[r2SCAN+rVV10] Co2 Fe1 Ru1 S5 (No. 160), spin polarisation off: energy of formation = -0.41 eV/atom
[DFT-r2SCAN] Ag2InGe (P21/m): energy of formation = -0.01 eV/atom
[DFT-r2SCAN] As2 Cs2 Ni1 (No. 51): energy of formation = -0.51 eV/atom
[DFT-HSE06] As2 Rb6 S4 Se3 Te1 (No. 2): energy of formation = -0.92 eV/atom
[DFT-r2SCAN] Hf1 Mg1 Mn2 (No. 1): energy of formation = -0.09 eV/atom
[r2SCAN+rVV10] Rh1 S4 V1 (No. 8): energy of formation = -0.79 eV/atom
[DFT-r2SCAN] Sr2NiN2 (I4/mmm): energy of formation = -0.73 eV/atom
[DFT-r2SCAN] B1 Co4 La1 (No. 191): energy of formation = -0.10 eV/atom
[DFT-r2SCAN] Hf1 Si6 (No. 63): energy of formation = 0.25 eV/atom
[r2SCAN+rVV10] CuNiCoSnS4 (Pc): energy of formation = -0.42 eV/atom
[DFT-r2SCAN] Co5 Ga2 Hf1 Mo1 Zn1 (No. 12): energy of formation = -0.19 eV/atom
[DFT-r2SCAN] Mn2Ge (P63/mmc): energy of formation = -0.15 eV/atom
[DFT-r2SCAN] IrAlH6 (P312): energy of formation = -0.23 eV/atom
[DFT-r2SCAN] cubic ZrO2 (Fm-3m): energy of formation = -3.69 eV/atom; vs expt.: ZrO2 (phase not stated): formation enthalpy -1101.3 kJ/mol (298 K)
[DFT-r2SCAN] Ba3 Bi4 Zn3 (No. 186): energy of formation = -0.61 eV/atom
[r2SCAN+rVV10] Hf2 Mo1 O7 (No. 9): energy of formation = -3.11 eV/atom
[DFT-r2SCAN] Y2Ge (I4/mcm): energy of formation = -0.69 eV/atom
[DFT-r2SCAN] Ba3 C4 Os2 (No. 65): energy of formation = 0.20 eV/atom
[r2SCAN+U] Fe1 O4 Zr1 (No. 14): energy of formation = -2.53 eV/atom
[DFT-r2SCAN] Cu3 Ni1 (No. 65): energy of formation = 0.06 eV/atom
[DFT-r2SCAN] Ba2 Ga1 O3 (No. 14): energy of formation = -2.52 eV/atom
[r2SCAN+rVV10] CuGe2O5 (Pmma): energy of formation = -1.56 eV/atom
[DFT-r2SCAN] As1 I2 Rb1 Sr2 (No. 143): energy of formation = -1.68 eV/atom
[r2SCAN+rVV10] FeSi2P6 (P1), no spin: energy of formation = -0.16 eV/atom